Mg5ZrTa2N8 (Cm) | DFT-r2SCAN | net moment 0.00 μB per atom
CoRhSe3 (R-3) | r2SCAN+rVV10 | bulk modulus 128 GPa
VReB2 (Amm2) | DFT-r2SCAN | phonon-limited resistivity at 300 K along the best direction in r2SCAN 13.39 μΩ cm | ratio of the highest to the lowest resistivity by direction in r2SCAN 1.73 | phonon-limited resistivity at 77 K by Ziman's formula in r2SCAN 1.88 μΩ cm | rise of the phonon-limited resistivity with temperature at 300 K in r2SCAN 0.415 % per K | Drude lifetime of the electrons at 300 K in r2SCAN 8.0 fs | plasma energy in r2SCAN 6.06 eV
NaBa4Be2Zr2B6O18ICl2 (P42nm) | DFT-PBEsol | density 4.20 g/cm³